PBEsol on r²SCAN geometries predicts that an Ti atom occupying an Ta site in amorphous Ir45Ta55 (site average) (remark: the same calculation in r2SCAN missed its lab check; a learned potential made the glass; only 2 sites gave a value; sites were chosen for an easy hop of the host's atom) has an activation energy of the vacancy hop relative to Ta's own (barrier difference less binding) of -0.13 eV. RPBE on r²SCAN geometries gives an K atom occupying an Ta site in amorphous TaC (site average) (remark: not checked against measurements; a learned potential made the glass; some hops differ from the host atom's; only 1 site gave a value; sites were chosen for an easy hop of the host's atom) an activation energy of the vacancy hop relative to Ta's own (barrier difference less binding) of -2.52 eV. r²SCAN predicts that an Nb atom occupying an Ta site in amorphous Cu50Ta50 (site average) (remark: this method missed its lab check; a learned potential made the glass; only 2 sites gave a value; sites were chosen for an easy hop of the host's atom) has an activation energy of the vacancy hop relative to Ta's own (barrier difference less binding) of -0.10 eV.